Within r2SCAN, D019 Ti3In is found to have a Fermi velocity of 2.22 10⁵ m/s.

Within r2SCAN, Y5Cd2Bi (No. 140) is found to have a Fermi velocity of 2.24 10⁵ m/s.

Ho2Al (No. 62) was studied in r2SCAN, where its Fermi velocity equals 2.97 10⁵ m/s.

Within r2SCAN, Y5Zn2Bi (I4/mcm) is found to have a Fermi velocity of 2.24 10⁵ m/s.

Within r2SCAN, HoScNi (No. 62) is found to have a Fermi velocity of 2.27 10⁵ m/s.

Pa3Tc2PdSn3 (No. 189) was studied in r2SCAN, where its Fermi velocity equals 1.84 10⁵ m/s.

Within r2SCAN, Pa3Tc2RhSn3 (No. 12) is found to have a Fermi velocity of 1.89 10⁵ m/s.

Within r2SCAN, Mg3TiNi2 (Fd-3m) is found to have a Fermi velocity of 3.11 10⁵ m/s.

Within r2SCAN, Pr3Os4Ge13 (No. 223) is found to have a Fermi velocity of 2.44 10⁵ m/s.

Ti2Ni2In (No. 127) was studied in r2SCAN, where its Fermi velocity equals 3.55 10⁵ m/s.

Within r2SCAN, Sm5Ir3 (P4/ncc) is found to have a Fermi velocity of 1.88 10⁵ m/s.

HoCoSn (No. 62) was studied in r2SCAN, where its Fermi velocity equals 1.90 10⁵ m/s.

Ti7Pd9Sb9 (P-4n2) was studied in r2SCAN, where its Fermi velocity equals 1.28 10⁵ m/s.

Within r2SCAN, TiWNi6 (No. 187) is found to have a Fermi velocity of 3.40 10⁵ m/s.

NdPdSn (No. 189) was studied in r2SCAN, where its Fermi velocity equals 4.14 10⁵ m/s.

Within r2SCAN, ThRu3Si2 (No. 193) is found to have a Fermi velocity of 4.47 10⁵ m/s.

Within r2SCAN, Y5Ir3 (No. 130) is found to have a Fermi velocity of 1.80 10⁵ m/s.